Relaxed structures from a DFT study of these cases:
- triethylaluminium adsorbed on a full inhibitor layer of aniline (bound by aniline → C6H6N* + ½ H2; 2.7 per nm²) on bare W(110)
- the reaction [C6H5N]H* + AlEt3 → [C6H5N]AlEt2* + C2H6 (AlEt3 = triethylaluminium) at a full inhibitor layer of aniline (bound by aniline → C6H6N* + ½ H2; 2.7 per nm²) on bare W(110)
- the reaction AlEt3 → C6H14Al* + H* (by C-H scission; AlEt3 = triethylaluminium) at a full inhibitor layer of aniline (bound by aniline → C6H6N* + ½ H2; 2.7 per nm²) on bare W(110)
- the reaction AlEt3 → AlEt2* + Et* (AlEt3 = triethylaluminium) at a full inhibitor layer of aniline (bound by aniline → C6H6N* + ½ H2; 2.7 per nm²) on bare W(110)
- triethylaluminium adsorbed on a full inhibitor layer of aniline (bound by aniline → C6H6N* + ½ H2; 2.7 per nm²), less one molecule per cell, on bare W(110)
- the reaction AlEt3 → AlEt2* + Et* (AlEt3 = triethylaluminium) at a full inhibitor layer of aniline (bound by aniline → C6H6N* + ½ H2; 2.7 per nm²), less one molecule per cell, on bare W(110)

They can include metastable forms and reference structures, such as a clean host or a free molecule. Learned potentials proposed many of the starting structures, and made any amorphous part.

A slab (AlC30H39N4W84), relaxed in r2SCAN+rVV10 with the first 42 atoms held:
158
Lattice="12.9382 0 0 -5.9863 11.47 0 0 0 27.5" pbc="T T F"
W 3.862 0.273 6
W 11.586 0.819 6
W 6.373 1.365 6
W 1.159 1.912 6
W 8.883 2.458 6
W 3.669 3.004 6
W -1.545 3.55 6
W 6.179 4.096 6
W 0.965 4.643 6
W 8.69 5.189 6
W 3.476 5.735 6
W -1.738 6.281 6
W 5.986 6.827 6
W 0.772 7.374 6
W 8.497 7.92 6
W 3.283 8.466 6
W -1.931 9.012 6
W 5.793 9.558 6
W 0.579 10.104 6
W -4.635 10.651 6
W 3.09 11.197 6
W 0 0 8.235
W 7.724 0.546 8.235
W 2.51 1.092 8.235
W 10.235 1.639 8.235
W 5.021 2.185 8.235
W -0.193 2.731 8.235
W 7.531 3.277 8.235
W 2.317 3.823 8.235
W 10.042 4.37 8.235
W 4.828 4.916 8.235
W -0.386 5.462 8.235
W 7.338 6.008 8.235
W 2.124 6.554 8.235
W -3.09 7.101 8.235
W 4.635 7.647 8.235
W -0.579 8.193 8.235
W 7.145 8.739 8.235
W 1.931 9.285 8.235
W -3.283 9.832 8.235
W 4.441 10.378 8.235
W -0.772 10.924 8.235
W -1.543 3.557 10.447
W 6.192 4.07 10.441
W 0.764 7.399 10.433
W 3.282 8.456 10.448
W 0.591 10.114 10.434
W 3.098 11.178 10.448
W 3.878 0.287 10.453
W 11.587 0.843 10.461
W 6.358 1.351 10.472
W 1.158 1.915 10.529
W 8.89 2.456 10.473
W 3.663 3.005 10.527
W 0.972 4.643 10.497
W 8.707 5.2 10.451
W 3.467 5.738 10.498
W -1.749 6.281 10.467
W 5.99 6.823 10.465
W 8.49 7.922 10.478
W -1.934 9.018 10.461
W 5.799 9.561 10.518
W -4.639 10.651 10.497
W 10.266 1.71 12.579
W 7.56 3.295 12.559
W -0.387 5.511 12.572
W 7.294 6.028 12.622
W -0.616 8.193 12.606
W -3.296 9.778 12.601
W 4.388 10.433 12.607
W 7.795 0.567 12.719
W 2.614 1.034 12.697
W -0.171 2.774 12.69
W 10.027 4.4 12.692
W 4.911 4.822 12.68
W 2.063 6.558 12.661
W -3.067 7.123 12.675
W 4.589 7.659 12.697
W 7.067 8.717 12.737
W 1.911 9.276 12.676
W -0.731 10.908 12.663
W 12.78 0.006 12.83
W 5.092 2.136 12.809
W 2.292 3.887 12.858
N 1.045 3.059 14.448
N 2.65 5.565 14.409
N 9.893 5.757 14.427
C 0.068 9.531 14.547
C 4.014 6.018 14.565
C -5.199 10.345 14.594
C -3.827 10.958 14.552
C 1.025 1.655 14.671
C 6.397 5.387 14.737
C 2.289 10.577 14.742
C 6.214 0.527 14.791
C 2.276 0.933 14.802
C 4.995 4.975 14.818
C 6.781 6.792 14.812
C 1.504 9.362 14.812
C -0.595 10.816 14.812
C 7.66 0.433 14.882
H 8.988 5.671 14.878
C 4.325 7.395 14.88
C 5.706 7.79 14.851
H -0.535 8.657 14.863
H 7.758 9.305 14.936
C -0.237 1.058 15.01
N 5.581 1.787 15.023
H -0.795 4.562 15.046
H 6.345 2.468 15.066
H -3.076 10.352 15.068
H 3.314 10.524 15.121
C 6.605 11.126 15.069
H 7.092 4.69 15.202
H 11.88 1.694 15.322
H 0.771 3.598 15.265
H 2.116 5.545 15.275
C -2.112 6.175 15.423
H 7.652 7.014 15.424
H 3.591 8.028 15.358
H 5.913 8.711 15.377
H -1.486 10.855 15.422
H 8.176 1.177 15.474
H 3.019 1.315 15.492
H 4.702 4.163 15.468
H 1.797 8.559 15.48
H 5.744 10.659 15.528
C -0.924 5.475 15.627
H 2.894 3.391 16.118
H -3.308 7.841 16.07
H 8.158 3.163 16.213
C -2.387 7.287 16.227
C -0.023 5.88 16.611
H 0.866 5.289 16.82
Al 5.005 2.087 16.983
C 3.268 3.114 17.11
C -1.476 7.705 17.187
H 0.559 10.581 17.199
C 7.965 3.073 17.293
H 6.205 4.308 17.436
C -0.285 7.006 17.381
H 1.882 1.458 17.496
H -1.899 11.159 17.528
H 8.326 2.082 17.584
H 3.525 4.07 17.592
C 6.487 3.268 17.651
H 8.624 3.806 17.774
H -1.689 8.585 17.784
C 4.881 0.336 17.93
C 2.145 2.437 17.908
H 1.218 3.026 17.945
H 0.417 7.327 18.141
C 0.181 10.998 18.137
H 6.964 0.156 18.547
H 6.394 3.194 18.746
H 0.056 10.158 18.832
H 4.496 0.634 18.919
H 2.443 2.264 18.945

A slab (AlC30H39N4W84), relaxed in r2SCAN+rVV10 with the first 42 atoms held:
158
Lattice="12.9382 0 0 -5.9863 11.47 0 0 0 27.5" pbc="T T F"
W 3.862 0.273 6
W 11.586 0.819 6
W 6.373 1.365 6
W 1.159 1.912 6
W 8.883 2.458 6
W 3.669 3.004 6
W -1.545 3.55 6
W 6.179 4.096 6
W 0.965 4.643 6
W 8.69 5.189 6
W 3.476 5.735 6
W -1.738 6.281 6
W 5.986 6.827 6
W 0.772 7.374 6
W 8.497 7.92 6
W 3.283 8.466 6
W -1.931 9.012 6
W 5.793 9.558 6
W 0.579 10.104 6
W -4.635 10.651 6
W 3.09 11.197 6
W 0 0 8.235
W 7.724 0.546 8.235
W 2.51 1.092 8.235
W 10.235 1.639 8.235
W 5.021 2.185 8.235
W -0.193 2.731 8.235
W 7.531 3.277 8.235
W 2.317 3.823 8.235
W 10.042 4.37 8.235
W 4.828 4.916 8.235
W -0.386 5.462 8.235
W 7.338 6.008 8.235
W 2.124 6.554 8.235
W -3.09 7.101 8.235
W 4.635 7.647 8.235
W -0.579 8.193 8.235
W 7.145 8.739 8.235
W 1.931 9.285 8.235
W -3.283 9.832 8.235
W 4.441 10.378 8.235
W -0.772 10.924 8.235
W 3.648 3.017 10.445
W 6.199 4.078 10.432
W 0.764 7.389 10.433
W 3.288 8.449 10.428
W 0.587 10.099 10.425
W 3.123 11.182 10.445
W 3.869 0.266 10.452
W 11.594 0.832 10.471
W 6.367 1.373 10.465
W 1.137 1.917 10.492
W 8.88 2.476 10.509
W -1.575 3.548 10.475
W 0.956 4.638 10.48
W 8.684 5.175 10.52
W 3.461 5.746 10.476
W -1.756 6.283 10.469
W 5.997 6.826 10.476
W 8.49 7.935 10.493
W -1.928 9.032 10.468
W 5.798 9.554 10.527
W -4.639 10.652 10.494
W 7.81 0.481 12.618
W 2.578 1.117 12.572
W 5.074 2.129 12.638
W 4.873 4.802 12.604
W -0.377 5.483 12.581
W 2.113 6.519 12.636
W -3.043 7.161 12.639
W -0.587 8.197 12.615
W 1.942 9.211 12.628
W 4.371 10.377 12.612
W 10.251 1.688 12.709
W -0.199 2.798 12.706
W 2.285 3.803 12.736
W 7.26 6.024 12.677
W 4.617 7.622 12.74
W -3.273 9.826 12.746
W -0.687 10.876 12.694
W 12.809 0.043 12.779
W 7.598 3.229 12.807
W 10.061 4.482 12.799
W 7.078 8.785 12.792
N 1.401 2.332 14.296
C 1.427 0.865 14.41
N 6.11 1.922 14.433
C 9.101 3.168 14.443
N 2.546 5.4 14.376
C 6.516 0.532 14.544
H 9.681 2.07 14.489
N -2.962 6.014 14.475
H 10.073 3.769 14.566
C 3.915 5.798 14.583
C 0.108 9.566 14.615
C 2.425 10.394 14.647
C 2.668 0.143 14.704
C 6.248 5.008 14.695
C 7.123 10.182 14.715
C 7.935 0.302 14.751
C 4.829 4.704 14.765
H -0.32 5.376 14.789
C 1.536 9.273 14.789
C -4.56 9.44 14.817
C -0.425 10.927 14.811
C 0.226 0.184 14.928
H 9.041 5.979 14.865
C 6.761 6.352 14.862
C 4.326 7.155 14.897
C 5.747 7.424 14.873
C -3.346 10.188 14.95
H -0.553 8.775 14.998
H 3.454 10.252 14.984
H 3.501 0.708 15.096
H 6.879 4.223 15.075
Al 11.368 1.188 15.235
H 1.599 2.785 15.192
H 1.966 5.399 15.209
H 5.911 2.386 15.319
H 4.471 3.816 15.275
H 8.372 8.464 15.284
H 6.281 9.809 15.277
H 8.488 0.967 15.39
H 3.663 7.82 15.438
H 1.81 8.424 15.402
C -0.72 6.105 15.513
C -2.089 6.393 15.518
H 6.022 8.274 15.473
H -2.532 9.722 15.489
H -0.418 3.492 15.588
H 7.543 6.464 15.618
H -1.187 11.087 15.561
C 8.663 3.253 15.923
H 0.135 0.404 16
H 7.704 2.776 16.108
H 8.588 4.304 16.218
C -0.918 2.805 16.275
H 4.557 10.372 16.458
H 9.385 2.791 16.592
H 1.151 6.291 16.566
C 0.096 6.537 16.555
C -2.604 7.09 16.621
H -1.75 3.398 16.669
H -3.669 7.292 16.669
C 4.768 11.409 16.742
H 0.927 1.966 17.153
H 5.724 11.331 17.287
H 8.697 0.385 17.368
C 0.019 2.505 17.454
C -0.42 7.27 17.615
C -1.785 7.531 17.648
C 9.712 0.384 17.772
H 0.356 3.42 17.957
H 9.918 1.393 18.14
H -0.468 1.887 18.213
H 0.228 7.606 18.413
H -2.218 8.076 18.479
H 3.716 11.199 18.649

A slab (AlC30H39N4W84), relaxed in r2SCAN+rVV10 with the first 42 atoms held:
158
Lattice="12.9382 0 0 -5.9863 11.47 0 0 0 27.5" pbc="T T F"
W 3.862 0.273 6
W 11.586 0.819 6
W 6.373 1.365 6
W 1.159 1.912 6
W 8.883 2.458 6
W 3.669 3.004 6
W -1.545 3.55 6
W 6.179 4.096 6
W 0.965 4.643 6
W 8.69 5.189 6
W 3.476 5.735 6
W -1.738 6.281 6
W 5.986 6.827 6
W 0.772 7.374 6
W 8.497 7.92 6
W 3.283 8.466 6
W -1.931 9.012 6
W 5.793 9.558 6
W 0.579 10.104 6
W -4.635 10.651 6
W 3.09 11.197 6
W 0 0 8.235
W 7.724 0.546 8.235
W 2.51 1.092 8.235
W 10.235 1.639 8.235
W 5.021 2.185 8.235
W -0.193 2.731 8.235
W 7.531 3.277 8.235
W 2.317 3.823 8.235
W 10.042 4.37 8.235
W 4.828 4.916 8.235
W -0.386 5.462 8.235
W 7.338 6.008 8.235
W 2.124 6.554 8.235
W -3.09 7.101 8.235
W 4.635 7.647 8.235
W -0.579 8.193 8.235
W 7.145 8.739 8.235
W 1.931 9.285 8.235
W -3.283 9.832 8.235
W 4.441 10.378 8.235
W -0.772 10.924 8.235
W 3.648 3.017 10.445
W 6.199 4.077 10.433
W 0.762 7.388 10.431
W 3.289 8.448 10.426
W 0.586 10.099 10.423
W 3.123 11.182 10.443
W 3.87 0.267 10.453
W 11.593 0.832 10.468
W 6.366 1.373 10.466
W 1.136 1.916 10.491
W 8.879 2.475 10.509
W -1.576 3.548 10.475
W 0.955 4.637 10.479
W 8.684 5.174 10.522
W 3.462 5.745 10.476
W -1.757 6.283 10.47
W 5.997 6.825 10.476
W 8.49 7.935 10.494
W -1.928 9.033 10.47
W 5.798 9.553 10.524
W -4.64 10.652 10.495
W 7.81 0.476 12.623
W 2.575 1.12 12.574
W 5.073 2.128 12.639
W 4.872 4.801 12.605
W -0.377 5.482 12.58
W 2.113 6.518 12.634
W -3.041 7.16 12.641
W -0.584 8.198 12.615
W 1.942 9.209 12.62
W 4.369 10.376 12.609
W 10.252 1.688 12.707
W -0.199 2.799 12.706
W 2.284 3.806 12.734
W 7.26 6.023 12.682
W 4.619 7.622 12.74
W -3.274 9.827 12.745
W -0.69 10.874 12.697
W 12.805 0.042 12.776
W 7.598 3.228 12.808
W 10.06 4.481 12.801
W 7.077 8.786 12.789
N 1.402 2.323 14.291
C 1.422 0.857 14.41
N 6.108 1.923 14.435
C 9.098 3.167 14.445
N 2.545 5.402 14.376
C 6.511 0.532 14.547
H 9.676 2.067 14.487
N -2.958 6.014 14.478
H 10.07 3.769 14.566
C 3.915 5.796 14.586
C 0.098 9.568 14.623
C 2.419 10.393 14.637
C 2.661 0.135 14.704
C 6.245 5 14.701
C 7.115 10.177 14.708
C 7.93 0.3 14.754
C 4.826 4.701 14.767
H -0.315 5.387 14.792
C 1.528 9.271 14.781
C -4.567 9.433 14.815
C -0.43 10.929 14.816
C 0.219 0.179 14.926
H 9.044 5.98 14.867
C 6.761 6.341 14.869
C 4.33 7.153 14.897
C 5.751 7.416 14.876
H -0.563 8.781 15.012
C -3.353 10.181 14.952
H 3.449 10.249 14.973
H 3.496 0.701 15.092
H 6.874 4.213 15.079
Al 11.367 1.194 15.234
H 1.612 2.778 15.183
H 1.963 5.402 15.209
H 5.906 2.386 15.321
H 4.464 3.811 15.272
H 8.362 8.458 15.282
H 6.27 9.805 15.267
H 8.484 0.96 15.397
H 3.667 7.824 15.433
H 1.805 8.422 15.392
C -0.717 6.115 15.516
C -2.087 6.397 15.521
H 6.03 8.267 15.472
H -2.539 9.716 15.492
H -0.411 3.497 15.585
H 7.543 6.452 15.625
H -1.195 11.092 15.561
C 8.663 3.253 15.926
H 0.129 0.396 15.999
H 7.707 2.771 16.114
H 8.583 4.304 16.218
C -0.908 2.808 16.272
H 4.535 10.386 16.456
H 9.39 2.797 16.595
H 1.156 6.313 16.564
C 0.098 6.553 16.555
C -2.604 7.095 16.622
H -1.736 3.402 16.673
H -3.669 7.293 16.671
C 4.758 11.421 16.741
H 0.942 1.965 17.135
H 5.716 11.331 17.281
H 8.695 0.414 17.383
C 0.037 2.503 17.444
C -0.419 7.29 17.612
C -1.784 7.545 17.647
C 9.713 0.401 17.78
H 0.377 3.415 17.95
H 9.93 1.407 18.151
H -0.445 1.881 18.204
H 0.23 7.637 18.406
H -2.219 8.091 18.476
H 3.714 11.211 18.654

A slab (C24H24N4W84), relaxed in r2SCAN+rVV10 with the first 42 atoms held:
136
Lattice="12.9382 0 0 -5.9863 11.47 0 0 0 25" pbc="T T F"
W 3.862 0.273 6
W 11.586 0.819 6
W 6.373 1.365 6
W 1.159 1.912 6
W 8.883 2.458 6
W 3.669 3.004 6
W -1.545 3.55 6
W 6.179 4.096 6
W 0.965 4.643 6
W 8.69 5.189 6
W 3.476 5.735 6
W -1.738 6.281 6
W 5.986 6.827 6
W 0.772 7.374 6
W 8.497 7.92 6
W 3.283 8.466 6
W -1.931 9.012 6
W 5.793 9.558 6
W 0.579 10.104 6
W -4.635 10.651 6
W 3.09 11.197 6
W 0 0 8.235
W 7.724 0.546 8.235
W 2.51 1.092 8.235
W 10.235 1.639 8.235
W 5.021 2.185 8.235
W -0.193 2.731 8.235
W 7.531 3.277 8.235
W 2.317 3.823 8.235
W 10.042 4.37 8.235
W 4.828 4.916 8.235
W -0.386 5.462 8.235
W 7.338 6.008 8.235
W 2.124 6.554 8.235
W -3.09 7.101 8.235
W 4.635 7.647 8.235
W -0.579 8.193 8.235
W 7.145 8.739 8.235
W 1.931 9.285 8.235
W -3.283 9.832 8.235
W 4.441 10.378 8.235
W -0.772 10.924 8.235
W 3.86 0.245 10.449
W -1.557 3.563 10.43
W 6.217 4.088 10.428
W 0.773 7.4 10.449
W 11.579 0.842 10.451
W 6.373 1.34 10.478
W 1.154 1.916 10.495
W 8.887 2.458 10.478
W 3.66 2.987 10.501
W 0.976 4.638 10.486
W 8.7 5.198 10.473
W 3.468 5.738 10.487
W -1.742 6.298 10.476
W 5.991 6.828 10.465
W 8.483 7.923 10.494
W 3.278 8.448 10.456
W -1.936 9.01 10.464
W 5.786 9.549 10.503
W 0.582 10.111 10.479
W -4.636 10.644 10.485
W 3.083 11.171 10.463
W 10.244 1.698 12.574
W 4.998 2.148 12.585
W 7.529 3.3 12.597
W 4.87 4.809 12.607
W -0.362 5.491 12.553
W 2.141 6.513 12.644
W 4.409 10.389 12.576
W 12.847 0.083 12.68
W 2.577 1.043 12.72
W -0.219 2.782 12.652
W 10.04 4.393 12.692
W 7.32 6.025 12.69
W -3.051 7.112 12.677
W -0.573 8.222 12.682
W 7.123 8.782 12.75
W 1.962 9.222 12.717
W -3.357 9.805 12.685
W -0.756 10.909 12.68
W 7.735 0.608 12.754
W 4.658 7.616 12.761
W 2.235 3.84 12.878
N 2.677 5.505 14.433
N -2.936 5.719 14.424
N 0.912 2.816 14.45
C 1.039 1.387 14.593
C 6.391 4.873 14.641
C 4.088 5.806 14.578
C -3.484 10.88 14.704
H -0.616 4.568 14.827
C 4.944 4.642 14.76
H 9.075 5.717 14.832
C 6.963 6.195 14.849
C 6.035 7.336 14.763
C 0.525 8.68 14.757
C -0.588 9.608 14.775
C -4.664 9.964 14.762
C 7.039 0.018 14.901
C -0.11 0.565 14.906
C 2.369 0.87 14.855
N 7.426 1.322 14.888
C 4.586 7.158 14.879
C 1.869 9.143 14.942
C 2.139 10.536 14.854
C 6.965 10.62 14.887
C -0.325 11.037 14.886
H 6.607 1.917 15.017
H 7.017 4.046 14.998
H 0.334 7.668 15.1
H -1.495 9.221 15.218
H 3.102 10.909 15.187
H 11.917 1.032 15.257
H 0.637 3.283 15.312
H 4.569 3.791 15.324
H 2.133 5.594 15.289
H 6.405 8.212 15.285
H 6.14 10.065 15.32
H -2.649 10.493 15.271
H 4.948 0.182 15.426
H 2.579 8.489 15.415
H -4.514 9.112 15.424
C -2.022 6.026 15.456
H 2.984 1.404 15.574
C -0.802 5.356 15.562
H 7.732 6.287 15.617
H 4.063 7.776 15.6
C -2.357 6.963 16.442
H -3.298 7.499 16.361
C 0.046 5.592 16.641
H 0.959 5.015 16.755
C -1.5 7.21 17.504
C -0.292 6.525 17.614
H -1.778 7.94 18.256
H 0.366 6.704 18.455

A slab (AlC30H39N4W84), relaxed in r2SCAN+rVV10 with the first 42 atoms held:
158
Lattice="12.9382 0 0 -5.9863 11.47 0 0 0 27.5" pbc="T T F"
W 3.862 0.273 6
W 11.586 0.819 6
W 6.373 1.365 6
W 1.159 1.912 6
W 8.883 2.458 6
W 3.669 3.004 6
W -1.545 3.55 6
W 6.179 4.096 6
W 0.965 4.643 6
W 8.69 5.189 6
W 3.476 5.735 6
W -1.738 6.281 6
W 5.986 6.827 6
W 0.772 7.374 6
W 8.497 7.92 6
W 3.283 8.466 6
W -1.931 9.012 6
W 5.793 9.558 6
W 0.579 10.104 6
W -4.635 10.651 6
W 3.09 11.197 6
W 0 0 8.235
W 7.724 0.546 8.235
W 2.51 1.092 8.235
W 10.235 1.639 8.235
W 5.021 2.185 8.235
W -0.193 2.731 8.235
W 7.531 3.277 8.235
W 2.317 3.823 8.235
W 10.042 4.37 8.235
W 4.828 4.916 8.235
W -0.386 5.462 8.235
W 7.338 6.008 8.235
W 2.124 6.554 8.235
W -3.09 7.101 8.235
W 4.635 7.647 8.235
W -0.579 8.193 8.235
W 7.145 8.739 8.235
W 1.931 9.285 8.235
W -3.283 9.832 8.235
W 4.441 10.378 8.235
W -0.772 10.924 8.235
W 3.861 0.244 10.445
W 6.214 4.099 10.424
W 0.773 7.396 10.432
W 11.583 0.83 10.457
W 6.369 1.343 10.463
W 1.15 1.92 10.494
W 8.897 2.472 10.497
W 3.665 2.993 10.486
W -1.571 3.541 10.469
W 0.972 4.635 10.475
W 8.705 5.205 10.483
W 3.467 5.745 10.481
W -1.752 6.28 10.476
W 5.994 6.834 10.467
W 8.482 7.921 10.488
W 3.281 8.458 10.45
W -1.936 9.01 10.456
W 5.79 9.549 10.499
W 0.579 10.109 10.47
W -4.633 10.642 10.474
W 3.094 11.19 10.494
W 7.497 3.314 12.549
W -0.367 5.474 12.534
W -0.029 0.074 12.649
W 4.985 2.156 12.571
W 4.865 4.824 12.605
W 2.139 6.517 12.627
W -0.585 8.201 12.636
W 4.396 10.403 12.621
W 7.66 0.621 12.699
W 2.579 1.053 12.685
W -0.181 2.774 12.655
W 7.323 6.026 12.7
W -3.044 7.11 12.682
W 7.123 8.788 12.74
W 1.963 9.206 12.69
W -3.353 9.806 12.677
W -0.764 10.902 12.702
W 10.22 1.703 12.76
W 10.063 4.379 12.843
W 4.662 7.64 12.758
W 2.257 3.841 12.867
H 10.487 0.24 13.926
N 1.023 2.807 14.441
N 2.659 5.534 14.422
N -2.88 5.929 14.499
C 1.152 1.377 14.609
C 9.968 2.855 14.641
C 6.348 4.867 14.64
C 4.072 5.841 14.567
C 0.488 8.562 14.681
C -0.632 9.481 14.735
C -3.416 10.843 14.749
H 9.068 3.503 14.761
C 4.905 4.665 14.758
C 6.049 7.33 14.751
C -4.592 9.95 14.784
C 2.114 10.357 14.827
C 1.015 11.293 14.83
C -0.01 0.556 14.87
C 2.461 0.834 14.857
N 7.377 1.145 14.947
H -0.282 5.224 14.884
H 9.117 5.904 14.877
C 6.954 6.171 14.853
C 4.593 7.185 14.873
C 1.828 8.984 14.917
C 7.044 10.612 14.872
C -0.363 10.897 14.905
H 6.549 1.728 15.041
H 6.941 4.019 14.997
H 0.289 7.541 14.965
H 12.015 1.015 15.207
H -1.533 9.078 15.175
H 3.071 10.718 15.166
H 0.804 3.295 15.307
H 4.509 3.82 15.314
H 2.124 5.586 15.286
H 6.435 8.205 15.265
H 6.2 10.08 15.295
H -2.593 10.439 15.315
H -1.04 3.51 15.41
H 2.523 8.297 15.362
H -4.458 9.072 15.411
H 4.977 0.023 15.54
H 3.14 1.389 15.496
H 7.699 6.232 15.648
C -2.035 6.263 15.582
H 4.099 7.816 15.604
C -0.712 5.832 15.69
C 10.947 3.168 15.794
Al 8.864 1.769 16.001
H 11.181 2.303 16.426
H 10.566 3.94 16.464
H 4.408 11.106 16.541
H -3.586 7.36 16.587
C -2.563 7.004 16.651
H 5.873 2.862 16.798
C 0.031 6.077 16.839
H 1.041 5.689 16.928
H 8.077 4.1 16.961
C 9.759 0.345 17.088
C 8.005 3.051 17.283
H 2.026 10.509 17.405
C 6.548 2.737 17.652
H 10.455 0.874 17.752
C -1.81 7.277 17.784
C -0.507 6.806 17.893
H 6.43 1.703 17.992
C 2.783 11.05 17.982
H 8.613 3.008 18.197
H 6.155 3.382 18.444
H 8.233 0.266 18.642
H -2.251 7.851 18.591
H 3.278 10.314 18.624
H 0.078 6.996 18.783

A slab (AlC30H39N4W84), relaxed in r2SCAN+rVV10 with the first 42 atoms held:
158
Lattice="12.9382 0 0 -5.9863 11.47 0 0 0 27.5" pbc="T T F"
W 3.862 0.273 6
W 11.586 0.819 6
W 6.373 1.365 6
W 1.159 1.912 6
W 8.883 2.458 6
W 3.669 3.004 6
W -1.545 3.55 6
W 6.179 4.096 6
W 0.965 4.643 6
W 8.69 5.189 6
W 3.476 5.735 6
W -1.738 6.281 6
W 5.986 6.827 6
W 0.772 7.374 6
W 8.497 7.92 6
W 3.283 8.466 6
W -1.931 9.012 6
W 5.793 9.558 6
W 0.579 10.104 6
W -4.635 10.651 6
W 3.09 11.197 6
W 0 0 8.235
W 7.724 0.546 8.235
W 2.51 1.092 8.235
W 10.235 1.639 8.235
W 5.021 2.185 8.235
W -0.193 2.731 8.235
W 7.531 3.277 8.235
W 2.317 3.823 8.235
W 10.042 4.37 8.235
W 4.828 4.916 8.235
W -0.386 5.462 8.235
W 7.338 6.008 8.235
W 2.124 6.554 8.235
W -3.09 7.101 8.235
W 4.635 7.647 8.235
W -0.579 8.193 8.235
W 7.145 8.739 8.235
W 1.931 9.285 8.235
W -3.283 9.832 8.235
W 4.441 10.378 8.235
W -0.772 10.924 8.235
W 3.856 0.245 10.443
W 11.586 0.828 10.448
W 6.213 4.098 10.428
W 0.776 7.392 10.431
W 3.289 8.452 10.431
W 6.356 1.345 10.456
W 1.155 1.92 10.491
W 8.894 2.471 10.494
W 3.661 2.995 10.49
W -1.572 3.541 10.461
W 0.973 4.638 10.482
W 8.707 5.204 10.482
W 3.464 5.742 10.494
W -1.746 6.284 10.492
W 5.997 6.833 10.472
W 8.487 7.921 10.493
W -1.94 9.013 10.462
W 5.794 9.547 10.496
W 0.575 10.104 10.462
W -4.631 10.641 10.482
W 3.098 11.195 10.476
W 12.894 0.08 12.649
W 4.996 2.158 12.583
W -0.199 2.774 12.64
W 7.488 3.305 12.561
W 4.868 4.823 12.618
W -0.376 5.472 12.554
W 1.981 9.252 12.612
W 4.387 10.393 12.619
W 7.665 0.608 12.664
W 2.585 1.05 12.697
W 10.208 1.68 12.744
W 7.314 6.033 12.691
W 2.117 6.547 12.652
W -3.046 7.089 12.704
W 4.658 7.644 12.744
W -0.582 8.176 12.703
W -3.351 9.804 12.68
W -0.754 10.877 12.699
W 10.05 4.344 12.835
W 7.116 8.8 12.754
W 2.248 3.845 12.874
H 10.333 0.221 13.938
N 0.945 2.862 14.443
N 2.646 5.475 14.416
N -2.928 5.851 14.501
C 1.082 1.438 14.601
C 9.82 2.81 14.609
C 4.042 5.83 14.582
C 6.351 4.939 14.695
C 1.023 10.921 14.749
C -3.437 10.953 14.715
C 2.404 0.933 14.846
H 8.802 3.183 14.846
C 4.916 4.69 14.781
H -0.446 4.901 14.814
C 5.952 7.395 14.784
C 1.432 8.498 14.809
C 1.953 9.814 14.819
C -4.579 10.008 14.782
C -0.051 0.585 14.87
N 7.529 0.733 14.87
H 9.069 5.83 14.878
C 6.902 6.268 14.864
C 4.506 7.195 14.875
C 0.007 8.299 14.874
C -0.873 9.401 14.875
C 7.041 10.642 14.867
C -0.404 10.764 14.893
H 6.753 1.374 15.014
H 6.963 4.113 15.067
H 11.958 1.014 15.204
H 2.044 7.705 15.209
H -1.857 9.163 15.244
H 2.937 10.014 15.213
H 0.709 3.348 15.305
H 4.541 3.824 15.319
H 2.092 5.533 15.269
H 6.305 8.28 15.305
H 6.216 10.097 15.307
H -2.595 10.614 15.285
H -0.336 7.421 15.371
H 5.069 0.035 15.499
H 3.059 1.488 15.512
H -1.201 3.186 15.543
H 3.928 7.856 15.513
H -4.417 9.165 15.452
C -2.067 6.051 15.605
H 7.678 6.38 15.622
C -0.786 5.497 15.669
Al 8.988 1.372 15.919
C 10.709 3.055 15.852
H 4.43 10.612 16.191
H 10.397 3.916 16.436
H 10.774 2.23 16.587
H 5.93 2.37 16.63
C -2.515 6.781 16.711
H -3.499 7.238 16.679
C -0.009 5.609 16.812
H 0.961 5.123 16.868
C 3.989 11.369 16.85
H 8.099 3.562 17.069
C 8.02 2.487 17.287
H 10.837 0.315 17.389
H 2.189 10.236 17.416
C 6.543 2.138 17.512
H 6.402 1.071 17.716
C -1.726 6.92 17.847
C -0.472 6.325 17.912
C 3.073 10.685 17.881
H 8.555 2.368 18.24
H 6.09 2.688 18.343
H 3.582 9.886 18.431
H 2.71 11.403 18.62
H -2.1 7.492 18.687
H 0.137 6.417 18.803
